crystal & system & functional & remark & transition-state energy (relative to the separated reactants) [eV] & activation barrier (from the adsorbed state) [eV] & shift of the transition-state energy by the inhibitor (inhibited less uninhibited surface, each at its best site) [eV] \\
\hline
OH-terminated amorphous HfO2 (6.7 OH nm⁻²) & reaction O-H* + HfCp(OMe)3 → O-Hf(OMe)3* + CpH (HfCp(OMe)3 = (cyclopentadienyl)trimethoxohafnium) at a full inhibitor layer of aniline (bound by aniline + OH* → C6H6N* + H2O; 4.2 per nm²), in-plane cell area 1.19 nm² & ωB97M-V//r²SCAN+rVV10 & not checked against measurements; from a constrained structure, not a true saddle; one patch of a glass that a learned potential made & 3.00 & 3.82 & 4.52 \\